{"formula": "Nb-Ag-Au-In compound Nb2AgAuIn2", "sg": "Amm2", "xc": "TM", "remark": "doubtful: it includes the strain energy of another functional's geometry", "NbAuIn–NbAgIn mixing energy (P63/mmc endmembers as reference) [meV/atom]": 0.823}